Simulation summary

| formula | method | remark | BDE at 0 K [eV] |
|---|---|---|---|
| the gas-phase dissociation SnH3(NHMe) → SnH3 + NHMe | B2GP-PLYP-D3(BJ)//ωB97X-D3(BJ) | not checked against measurements | 2.82 |
| gas-phase dissociation TiCp(OMe)3 → TiCp(OMe)2 + OCH3 | PBE0-D3(BJ)//ωB97X-D3(BJ) | not checked against measurements | 3.36 |
| gas-phase dissociation Sn(OMe)4 → Sn(OMe)3 + OCH3 | B2GP-PLYP-D3(BJ)//ωB97X-D3(BJ) | not checked against measurements | 3.11 |
| cleavage of the Cu(OAc)–OAc bond in gas-phase Cu(OAc)₂ | r2SCAN-D4//ωB97X-D3(BJ) | not checked against measurements | 3.83 |
| gas-phase dissociation Mg(EtCp) → Mg + EtCp | ωB97M-V//ωB97X-D3(BJ) | not checked against measurements | 1.60 |
| cleavage of the MoCl₃–F bond in gas-phase MoFCl₃ | PBE0-D3(BJ)//ωB97X-D3(BJ) | not checked against measurements | 4.56 |
| cleavage of the SiH₂Cl–Cl bond in gas-phase SiH₂Cl₂ | ωB97M-V//ωB97X-D3(BJ) | not checked against measurements | 4.78 |
| gas-phase dissociation PO(OMe) → P(OMe) + O | B2GP-PLYP-D3(BJ)//ωB97X-D3(BJ) | not checked against measurements | 7.04 |